Computed values

compound & space group & system & functional & remark & result \\
\hline
AgYO$_2$ & No. 194 & under biaxial strain of -1.5% in the (11$\bar{2}$0) plane, other dimensions fixed & DFT (PBEsol) & - & mean nearest-neighbour (NN) spacing 2.062 Å; shortest Y–neighbor distance in the first coordination shell 2.234 Å; maximum first-shell bond length around yttrium 2.243 Å \\
NbTiSe$_3$Te & No. 156 & under biaxial strain of +1.5% in the (0001) plane, other dimensions fixed & r²SCAN+rVV10 & - & mean nearest-neighbour (NN) spacing 2.637 Å; shortest Nb–neighbor distance in the first coordination shell 2.599 Å; maximum first-shell bond length around niobium 2.815 Å \\
K$_2$CdF$_2$Br$_2$ & No. 123 & constrained to the K$_2$CdF$_2$I$_2$ lattice & r²SCAN+D3(BJ) & - & mean nearest-neighbour (NN) spacing 2.600 Å; average first-shell bond length around the Br site 2.663 Å \\
Rb$_5$Cd$_2$As$_3$ & No. 139 & constrained to the Cs$_5$Cd$_2$As$_3$ lattice & DFT (r2SCAN) & - & mean nearest-neighbour (NN) spacing 3.374 Å; average first-shell bond length around the Rb site 3.752 Å \\
CrFeBi$_2$ & No. 164 & constrained to the CrFeSb$_2$ lattice & DFT (PBEsol) & - & mean nearest-neighbour (NN) spacing 2.599 Å; average of the 6 shortest interatomic distances from the Bi site 2.630 Å \\
Sr2TiO4 & I4/mmm & on the lattice of Sr2HfO4 & DFT (r2SCAN) & - & mean nearest-neighbour (NN) spacing 2.170 Å; average of the 6 shortest interatomic distances from the Ti site 2.019 Å \\
CoRh$_2$CuAl$_8$ & No. 65 & constrained to the TiRh$_2$CuAl$_8$ lattice & DFT (PBE) & - & mean nearest-neighbour (NN) spacing 2.568 Å; average of the 10 shortest interatomic distances from the Co site 2.598 Å \\
tetragonal tungsten trioxide & No. 130 & under biaxial strain of +3.6% in the (001) plane, other dimensions fixed & DFT (r2SCAN) & - & mean nearest-neighbour (NN) spacing 1.835 Å; shortest W–neighbor distance in the first coordination shell 1.744 Å; maximum first-shell bond length around tungsten 1.927 Å \\
GST124 & - & two-dimensional structure & DFT (PBEsol) & - & mean nearest-neighbour (NN) spacing 2.962 Å; thickness between the outermost atoms 10.75 Å; cell parameter a 4.216 Å; average of the 6 shortest interatomic distances from the Sb site 3.060 Å \\
In$_4$AlP$_2$Sb$_3$ & No. 44 & under biaxial strain of +1% in the (001) plane, other dimensions fixed & DFT (r2SCAN) & - & mean nearest-neighbour (NN) spacing 2.679 Å; shortest Al–neighbor distance in the first coordination shell 2.506 Å; maximum first-shell bond length around aluminum 2.684 Å \\
Ta$_2$VMn & No. 10 & under biaxial strain of +2% in the (001) plane, other dimensions fixed & DFT (PBE) & - & mean nearest-neighbour (NN) spacing 2.666 Å; shortest Mn–neighbor distance in the first coordination shell 2.655 Å; maximum first-shell bond length around manganese 3.203 Å \\
PbSnS$_2$ & No. 11 & - & rev-vdW-DF2 & doubtful & mean nearest-neighbour (NN) spacing 2.711 Å \\
monoclinic BaBiO3 & C2/m & +1.5% biaxial strain in the (001) plane, other dimensions held & DFT (r2SCAN) & - & mean nearest-neighbour (NN) spacing 2.281 Å; shortest Bi–neighbor distance in the first coordination shell 2.149 Å; maximum first-shell bond length around bismuth 2.330 Å \\
kyanite (Al$_2$SiO$_5$) & - & uniaxial strain ∥ [001]: +3%, transverse dimensions constant & DFT (PBE) & - & mean nearest-neighbour (NN) spacing 1.745 Å; shortest O–neighbor distance in the first coordination shell 1.643 Å; maximum first-shell bond length around oxygen 2.036 Å \\
HfZrTi2O8 & Cm & -3% uniaxial strain along [010], other dimensions held & DFT (r2SCAN) & - & mean nearest-neighbour (NN) spacing 1.886 Å; shortest Ti–neighbor distance in the first coordination shell 1.745 Å; maximum first-shell bond length around titanium 2.030 Å \\
MgPb$_2$Se$_2$Te & No. 44 & under biaxial strain of +1.5% in the (010) plane, other dimensions fixed & DFT (PBEsol) & - & mean nearest-neighbour (NN) spacing 2.924 Å; shortest Pb–neighbor distance in the first coordination shell 2.997 Å; maximum first-shell bond length around lead 3.295 Å \\
TiMoGe2Si2 & C2 & +2.4% biaxial strain in the (100) plane, other dimensions held & DFT (PBEsol) & - & mean nearest-neighbour (NN) spacing 2.586 Å; shortest Ti–neighbor distance in the first coordination shell 2.613 Å; maximum first-shell bond length around titanium 3.332 Å \\
HfZrN2 & P4/mmm & on the lattice of HfTiN2 & DFT (PBEsol) & - & mean nearest-neighbour (NN) spacing 2.181 Å; average of the 6 shortest interatomic distances from the Zr site 2.186 Å \\
Co$_3$PtSi$_4$ & No. 146 & shear strain of +3.38% between the [11$\bar{2}$0] and [0001] directions & DFT (PBEsol) & - & mean nearest-neighbour (NN) spacing 2.337 Å; shortest Co–neighbor distance in the first coordination shell 2.324 Å; maximum first-shell bond length around cobalt 2.854 Å \\
Mn6SSe4Te & P3m1 & on the lattice of Zn6SSe4Te & DFT (PBEsol) & - & mean nearest-neighbour (NN) spacing 2.425 Å; average of the 4 shortest interatomic distances from the Mn site 2.460 Å \\
Ga2Al2NP3 & Pm & +1.5% shear strain between [010] and [001] & DFT (PBE) & - & mean nearest-neighbour (NN) spacing 2.165 Å; shortest Al–neighbor distance in the first coordination shell 1.951 Å; maximum first-shell bond length around aluminum 2.304 Å \\
LaNbC$_2$ & No. 166 & constrained to the YNbC$_2$ lattice & DFT (PBEsol) & - & mean nearest-neighbour (NN) spacing 2.273 Å; average of the 6 shortest interatomic distances from the La site 2.521 Å \\
breithauptite (nickel antimonide) & No. 194 & uniaxial strain ∥ [0001]: +2%, transverse dimensions constant & DFT (r2SCAN) & - & mean nearest-neighbour (NN) spacing 2.617 Å; shortest Sb–neighbor distance in the first coordination shell 2.617 Å; maximum first-shell bond length around antimony 2.617 Å \\
InAlPAs & No. 160 & under biaxial strain of +2% in the (10$\bar{1}$0) plane, other dimensions fixed & DFT (PBEsol) & - & mean nearest-neighbour (NN) spacing 2.502 Å; shortest As–neighbor distance in the first coordination shell 2.485 Å; maximum first-shell bond length around arsenic 2.598 Å \\